* a shorted capacitor of polar (Pca21) HfO2 (111) between Mo-ended MoN(0001) electrodes, 6 cation planes thick, NiAs-type MoN strained to fit the film, abrupt single-domain model, polarization counted from cubic fluorite: TASK on r²SCAN+rVV10 geometries (remark: not checked against measurements; the electrode is strained by up to 5.9%) out-of-plane E-field in the film (negative if depolarizing) -0.8 MV/cm
* MFM capacitor at 0 V (ferroelectric: tetragonal P4mm PbZr₀.₅Ti₀.₅O₃ (001), both electrodes: Pt (001)), 17 cation planes thick, ending in (Zr,Ti)O2, ordered alloy, fcc Pt strained to fit the film, abrupt single-domain model: RPBE on r²SCAN+rVV10 geometries (remark: not checked against measurements) out-of-plane E-field in the film (negative if depolarizing) -1.2 MV/cm
* (001)-oriented polar orthorhombic Hf₀.₅Zr₀.₅O₂ (space group Pca2_1) between short-circuited nitrogen-terminated WN(0001) electrodes, 8 cation planes thick, ordered alloy, NiAs-type WN strained to fit the film, abrupt single-domain model, polarization counted from cubic fluorite: self-consistent HSE06 on r²SCAN+rVV10 geometries (remark: not checked against measurements; the electrode is strained by up to 7.2%; the relaxation didn't fully converge; an electrode reconstructed; a hybrid is unreliable in the metal) out-of-plane E-field in the film (negative if depolarizing) 9.9 MV/cm
* short-circuited metal-insulator-metal stack (metal: Al(111), insulator: wurtzite Zn₀.₆₇Mg₀.₃₃O(0001)), 8 cation planes thick, ordered alloy with zigzag chains of the rarer cation, fcc Al strained to fit the film, single domain: LDA on r²SCAN+rVV10 geometries (remark: not checked against measurements; an electrode reconstructed; an interface reacted; carriers spilled into the film in r2SCAN+rVV10, so barriers and fields reflect a pinned band edge, not the interface) out-of-plane E-field in the film (negative if depolarizing) -0.2 MV/cm
* P4mm BaTiO₃(001) slab between two RuO₂-terminated SrRuO₃(001) electrodes held at the same potential, 17 cation planes thick, ending in BaO, at -2% biaxial strain, cubic perovskite SrRuO3 strained to fit the film, abrupt single-domain model: RPBE on r²SCAN+rVV10 geometries (remark: not checked against measurements; sensitive to spin; carriers spilled into the film in r2SCAN+rVV10, so barriers and fields reflect a pinned band edge, not the interface) out-of-plane E-field in the film (negative if depolarizing) -3.7 MV/cm
* ferroelectric Pca2_1 ZrO₂(001) film sandwiched between Zr(0001) electrodes under short-circuit conditions, 8 cation planes thick, hcp Zr strained to fit the film, abrupt single-domain model, polarization counted from cubic fluorite: LDA on r²SCAN+rVV10 geometries (remark: not checked against measurements; the electrode is strained by up to 6.2%; an electrode reconstructed) out-of-plane E-field in the film (negative if depolarizing) 1.2 MV/cm
* MFM capacitor at 0 V (ferroelectric: tetragonal P4mm PbTiO₃ (001), both electrodes: V (001)), 16 cation planes thick, ending in TiO2 below and PbO above, bcc V strained to fit the film, abrupt single-domain model, polarized toward the top interface: r²SCAN+rVV10 (remark: not checked against measurements; the electrode is strained by up to 7.9%; carriers spilled into the film in r2SCAN+rVV10, so barriers and fields reflect a pinned band edge, not the interface) out-of-plane E-field in the film (negative if depolarizing) 0.3 MV/cm
* a shorted capacitor of polar (Pca21) Hf0.5Zr0.5O2 (001) on Ti-ended TiN(111) and under W(110), 8 cation planes thick, ordered alloy, rock-salt TiN and bcc W strained to fit the film, abrupt single-domain model, polarization counted from cubic fluorite, polarized away from the top interface: RPBE on r²SCAN+rVV10 geometries (remark: not checked against measurements; the film became distorted at an interface) out-of-plane E-field in the film (negative if depolarizing) -4.4 MV/cm
* FE HfO₂(111) (Pca2_1) between V-terminated VN(111) plates with no voltage across them, 6 cation planes thick, rock-salt VN strained to fit the film, abrupt single-domain model, polarization counted from cubic fluorite: RPBE on r²SCAN+rVV10 geometries (remark: not checked against measurements; the electrode is strained by up to 7.3%; an electrode reconstructed) out-of-plane E-field in the film (negative if depolarizing) 1.0 MV/cm
* a shorted capacitor of polar (Pca21) ZrO2 (111) between Pt(111) electrodes, 6 cation planes thick, fcc Pt strained to fit the film, abrupt single-domain model, polarization counted from cubic fluorite: PBEsol on r²SCAN+rVV10 geometries (remark: not checked against measurements) out-of-plane E-field in the film (negative if depolarizing) -0.5 MV/cm
* short-circuited metal-insulator-metal stack (metal: Al(111), insulator: wurtzite Al₀.₆₇Sc₀.₃₃N(0001)), 8 cation planes thick, ordered alloy with zigzag chains of the rarer cation, fcc Al strained to fit the film, abrupt single-domain model: LDA on r²SCAN+rVV10 geometries (remark: not checked against measurements; an electrode reconstructed) out-of-plane E-field in the film (negative if depolarizing) 0.7 MV/cm
* wurtzite-type Al₀.₆₇Sc₀.₃₃N(0001) capacitor with Ti-terminated TiN(111) electrodes at zero bias, 8 cation planes thick, ordered alloy with zigzag chains of the rarer cation, rock-salt TiN strained to fit the film, abrupt single-domain model, with 1/3 N removed for each outermost cation at its top interface, polarized away from the top interface: TASK on r²SCAN+rVV10 geometries (remark: not checked against measurements; the electrode is strained by up to 5.6%) out-of-plane E-field in the film (negative if depolarizing) 8.5 MV/cm
* (001)-oriented polar orthorhombic HfO₂ (space group Pca2_1) between short-circuited carbon-terminated TaC(111) electrodes, 8 cation planes thick, rock-salt TaC strained to fit the film, single domain, polarization counted from cubic fluorite: LDA on r²SCAN+rVV10 geometries (remark: not checked against measurements; an electrode reconstructed; an interface reacted) out-of-plane E-field in the film (negative if depolarizing) 2.3 MV/cm
* a shorted capacitor of polar (Pca21) HfO2 (001) between Ti(0001) electrodes, 8 cation planes thick, hcp Ti strained to fit the film, abrupt single-domain model, polarization counted from cubic fluorite: RPBE on r²SCAN+rVV10 geometries (remark: not checked against measurements) out-of-plane E-field in the film (negative if depolarizing) -1.6 MV/cm
* short-circuited metal-insulator-metal stack (metal: Al(110), insulator: wurtzite AlN(0001)), 8 cation planes thick, fcc Al strained to fit the film, abrupt single-domain model: RPBE on r²SCAN+rVV10 geometries (remark: not checked against measurements) out-of-plane E-field in the film (negative if depolarizing) 0.3 MV/cm
* P4mm PbZr₀.₅Ti₀.₅O₃(001) slab between two RuO₂-terminated SrRuO₃(001) electrodes held at the same potential, 17 cation planes thick, ending in PbO, ordered alloy, cubic perovskite SrRuO3 strained to fit the film, abrupt single-domain model: PBEsol on r²SCAN+rVV10 geometries (remark: not checked against measurements; sensitive to spin) out-of-plane E-field in the film (negative if depolarizing) -3.1 MV/cm
* short-circuited SrNbO₃(001)/wurtzite AlN(0001)/SrNbO₃(001) capacitor with SrO-terminated electrodes, 8 cation planes thick, cubic perovskite SrNbO3 strained to fit the film, abrupt single-domain model: LDA on r²SCAN+rVV10 geometries (remark: not checked against measurements; the electrode is strained by up to 5.7%; an electrode reconstructed; sensitive to spin) out-of-plane E-field in the film (negative if depolarizing) -17.0 MV/cm
* FE ZrO₂(001) (Pca2_1) between Si-terminated CoSi₂(001) plates with no voltage across them, 8 cation planes thick, fluorite-type CoSi2 strained to fit the film, abrupt single-domain model, polarization counted from cubic fluorite: LDA on r²SCAN+rVV10 geometries (remark: not checked against measurements) out-of-plane E-field in the film (negative if depolarizing) 0.0 MV/cm
* (001)-oriented polar orthorhombic HfO₂ (space group Pca2_1) between short-circuited nitrogen-terminated TaN(111) electrodes, 8 cation planes thick, rock-salt TaN strained to fit the film, abrupt single-domain model, polarization counted from cubic fluorite: r²SCAN+rVV10 (remark: not checked against measurements; an electrode reconstructed) out-of-plane E-field in the film (negative if depolarizing) 8.7 MV/cm
* ferroelectric Pca2_1 HfO₂(001) film sandwiched between Mo(110) electrodes under short-circuit conditions, 8 cation planes thick, bcc Mo strained to fit the film, abrupt single-domain model, polarization counted from cubic fluorite: RPBE on r²SCAN+rVV10 geometries (remark: not checked against measurements) out-of-plane E-field in the film (negative if depolarizing) 1.2 MV/cm
* MFM capacitor at 0 V (ferroelectric: tetragonal P4mm BaTiO₃ (001), both electrodes: Ir (001)), 17 cation planes thick, ending in TiO2, fcc Ir strained to fit the film, abrupt single-domain model: r²SCAN+rVV10 (remark: not checked against measurements; carriers spilled into the film in r2SCAN+rVV10, so barriers and fields reflect a pinned band edge, not the interface) out-of-plane E-field in the film (negative if depolarizing) -2.2 MV/cm
* ferroelectric Pca2_1 Hf₀.₅Zr₀.₅O₂(111) film sandwiched between Ru(0001) electrodes under short-circuit conditions, 6 cation planes thick, ordered alloy, hcp Ru strained to fit the film, abrupt single-domain model, polarization counted from cubic fluorite, with Nb in place of all the outermost cations and 1/2 O added for each outermost cation at its top interface, polarized away from the top interface: r²SCAN+rVV10 (remark: not checked against measurements) out-of-plane E-field in the film (negative if depolarizing) 4.4 MV/cm
* short-circuited metal-insulator-metal stack (metal: Rh(111), insulator: wurtzite AlN(0001)), 8 cation planes thick, fcc Rh strained to fit the film, abrupt single-domain model: LDA on r²SCAN+rVV10 geometries (remark: not checked against measurements) out-of-plane E-field in the film (negative if depolarizing) -0.4 MV/cm
* short-circuited capacitor of tetragonal P4mm BaTiO₃(001) with VN(001) electrodes, 17 cation planes thick, ending in TiO2, rock-salt VN strained to fit the film, abrupt single-domain model: PBEsol on r²SCAN+rVV10 geometries (remark: not checked against measurements; carriers spilled into the film in r2SCAN+rVV10, so barriers and fields reflect a pinned band edge, not the interface) out-of-plane E-field in the film (negative if depolarizing) -0.3 MV/cm
* (001)-oriented polar orthorhombic HfO₂ (space group Pca2_1) between short-circuited zirconium-terminated ZrN(111) electrodes, 8 cation planes thick, rock-salt ZrN strained to fit the film, abrupt single-domain model, polarization counted from cubic fluorite: PBEsol on r²SCAN+rVV10 geometries (remark: not checked against measurements; the electrode is strained by up to 6.9%) out-of-plane E-field in the film (negative if depolarizing) -2.4 MV/cm
* wurtzite-type Al₀.₆₇Sc₀.₃₃N(0001) capacitor with Al-terminated IrAl(001) electrodes at zero bias, 8 cation planes thick, ordered alloy with zigzag chains of the rarer cation, CsCl-type IrAl strained to fit the film, abrupt single-domain model: r²SCAN+rVV10 (remark: not checked against measurements; the electrode is strained by up to 5.7%) out-of-plane E-field in the film (negative if depolarizing) 7.1 MV/cm
* Pca21 ZrO₂(001) capacitor with LaO-terminated LaNiO₃(001) electrodes under short-circuit boundary conditions, 8 cation planes thick, cubic perovskite LaNiO3 strained to fit the film, abrupt single-domain model, polarization counted from cubic fluorite: r²SCAN+rVV10 (remark: not checked against measurements; the electrode is strained by up to 5.7%; an electrode reconstructed) out-of-plane E-field in the film (negative if depolarizing) -1.8 MV/cm
* shorted Al₀.₆₇Sc₀.₃₃N thin-film capacitor (wurtzite structure, (0001) orientation) with TiB₂(0001) electrodes terminated by boron, 8 cation planes thick, ordered alloy with zigzag chains of the rarer cation, AlB2-type TiB2 strained to fit the film, abrupt single-domain model: r²SCAN+rVV10 (remark: not checked against measurements; the electrode is strained by up to 6.8%; an electrode reconstructed) out-of-plane E-field in the film (negative if depolarizing) 8.2 MV/cm
* a shorted capacitor of polar (Pca21) Hf0.5Zr0.5O2 (001) between Mo(110) electrodes, 8 cation planes thick, ordered alloy, bcc Mo strained to fit the film, abrupt single-domain model, polarization counted from cubic fluorite, with Ta in place of all the outermost cations and 1/2 O added for each outermost cation at its top interface, polarized away from the top interface: r²SCAN+rVV10 (remark: not checked against measurements) out-of-plane E-field in the film (negative if depolarizing) -3.1 MV/cm
* a shorted capacitor of tetragonal (P4mm) KNbO3 (001) between Al(001) electrodes, 16 cation planes thick, ending in NbO2 below and KO above, fcc Al strained to fit the film, abrupt single-domain model, polarized away from the top interface: LDA on r²SCAN+rVV10 geometries (remark: not checked against measurements; an electrode reconstructed; sensitive to the k-mesh; carriers spilled into the film in r2SCAN+rVV10, so barriers and fields reflect a pinned band edge, not the interface) out-of-plane E-field in the film (negative if depolarizing) -1.0 MV/cm
* KNbO₃(001) thin-film capacitor (polar tetragonal P4mm phase) with Ir-terminated IrAl(001) electrodes at zero bias (short circuit), 17 cation planes thick, ending in KO, CsCl-type IrAl strained to fit the film, abrupt single-domain model: LDA on r²SCAN+rVV10 geometries (remark: not checked against measurements; the electrode is strained by up to 6.1%; sensitive to the k-mesh; carriers spilled into the film in r2SCAN+rVV10, so barriers and fields reflect a pinned band edge, not the interface) out-of-plane E-field in the film (negative if depolarizing) -2.1 MV/cm
* a shorted capacitor of wurtzite GaN (0001) between Ni(111) electrodes, 8 cation planes thick, fcc Ni strained to fit the film, abrupt single-domain model: LDA on r²SCAN+rVV10 geometries (remark: not checked against measurements) out-of-plane E-field in the film (negative if depolarizing) 2.5 MV/cm